Calculated properties

[rev-vdW-DF2] surface step CHCH₂CCCHCHC* + O* → CHCHCCCHCHC* + OH* on the (211) face of iridium (remark: this method missed its lab check): activation barrier with respect to the separately adsorbed reactants = 0.95 eV
[optB88-vdW//rev-vdW-DF2] the reaction MoCl5* + SiH3* → MoCl4* + SiH3Cl* on Si-terminated tetragonal MoSi2(112) (remark: the same calculation in rev-vdW-DF2 missed its lab check; only an estimate, as no saddle converged; further bonds break past the saddle): activation barrier with respect to the separately adsorbed reactants = 1.65 eV
[optB88-vdW//rev-vdW-DF2] surface step H₂O* + F* → HF* + OH* on the (111) face of molybdenum (remark: the same calculation in rev-vdW-DF2 missed its lab check; a lower minimum lies just before the saddle): activation barrier with respect to the separately adsorbed reactants = 0.57 eV
[rev-vdW-DF2] reaction cymene* + O* → cyclo[C(C(CH3)2)CHCHC(CH3)CHCH]* + OH* on Ru(0001), cymene: p-cymene (remark: this method missed its lab check): activation barrier with respect to the separately adsorbed reactants = 1.41 eV
[RPBE//rev-vdW-DF2] the reaction TaI5* + Si* → TaI4* + SiI* on Si-terminated TaSi2(10-12) (remark: a lower path, on which other bonds change too, may exist; the barrier may be far too high, as the path may not begin at the reactant's lowest pose): activation barrier with respect to the separately adsorbed reactants = 0.90 eV
[r2SCAN+rVV10//rev-vdW-DF2] reaction MoI₄* + SiCl₃* → MoI₃* + SiCl₃I* on the Si-terminated Mo₃Si(110) surface (remark: the same calculation in rev-vdW-DF2 missed its lab check): activation barrier with respect to the separately adsorbed reactants = 0.65 eV
[rev-vdW-DF2] the reaction Al(C2H5)3Cl* + CoCl* → Al(C2H5)2Cl* + Co(C2H5)Cl* on Al/Co-terminated CoAl(110) (remark: this method missed its lab check; the program warned about an electronic state; the path may rise further; the barrier may be far too high, as the path may not begin at the reactant's lowest pose; only an estimate, as no saddle converged; further bonds break past the saddle): activation barrier with respect to the separately adsorbed reactants = 1.36 eV
[optB88-vdW//rev-vdW-DF2] reaction TiCl₄* + SiI₃* → TiCl₃* + SiClI₃* on the Si-terminated C54-TiSi₂(111) surface (remark: the same calculation in rev-vdW-DF2 missed its lab check; further bonds break past the saddle; the top lies below the separated reactants or products): activation barrier with respect to the separately adsorbed reactants = 0.71 eV
[optB88-vdW//rev-vdW-DF2] H₂O_ads + O_ads → 2 OH_ads on the (0001) surface of cobalt (remark: the same calculation in rev-vdW-DF2 missed its lab check; a lower minimum lies just before the saddle): activation barrier with respect to the separately adsorbed reactants = 0.28 eV
[rev-vdW-DF2] reaction RhCp(CO)2* + O* → RhCp(CO)* + CO2* on Rh(111) precovered with 5.1 O per nm², slab cell with a surface area of 1.57 nm² (remark: this method missed its lab check on clean surfaces' barriers; the barrier may be too high, as the path starts above the reactants' lowest state): activation barrier with respect to the separately adsorbed reactants = 1.40 eV
[rev-vdW-DF2] reaction TaCl₅* + AlCl₃* → AlCl₄* + TaCl₄* on the Al-terminated Al₃Ta(110) surface (remark: this method missed its lab check; close to its periodic image, so may depend on the cell's size; the barrier may be too low, as DFT didn't follow the whole path): activation barrier with respect to the separately adsorbed reactants = 0.64 eV
[rev-vdW-DF2] H₂O + Cl → HCl + OH reaction with all species adsorbed on Co/Si-terminated CoSi₂(110) (remark: this method missed its lab check): activation barrier with respect to the separately adsorbed reactants = 0.33 eV
[optB88-vdW//rev-vdW-DF2] reaction NbCp(CO)4* + H* → Nb(CO)4* + CpH* on Si-terminated NbSi2(10-12) (remark: the same calculation in rev-vdW-DF2 missed its lab check; the saddle is only one stage's, and another may be higher; the barrier may be far too high, as the path may not begin at the reactant's lowest pose; DFT didn't follow the whole path): activation barrier with respect to the separately adsorbed reactants = 1.82 eV
[optB88-vdW//rev-vdW-DF2] the reaction Al(CH3)2ClF* + IrF5* → Ir(CH3)F5* + Al(CH3)ClF* on Al/Ir-terminated IrAl(110) (remark: the same calculation in rev-vdW-DF2 missed its lab check; only an estimate, as no saddle converged): activation barrier with respect to the separately adsorbed reactants = 1.68 eV
[optB88-vdW//rev-vdW-DF2] Ti(N(CH₃)₂)2Cl₂ + Al(CH₃)₃ → Ti(N(CH₃)₂)2Cl + Al(CH₃)₃Cl (all species adsorbed on γ-TiAl(110), Al termination) (remark: the same calculation in rev-vdW-DF2 missed its lab check; the saddle is only one stage's, and another may be higher; DFT didn't follow the whole path): activation barrier with respect to the separately adsorbed reactants = 0.65 eV
[rev-vdW-DF2] surface step CH₂NCH* + O* → CH₂NC* + OH* on the (111) face of copper (remark: this method missed its lab check): activation barrier with respect to the separately adsorbed reactants = 0.64 eV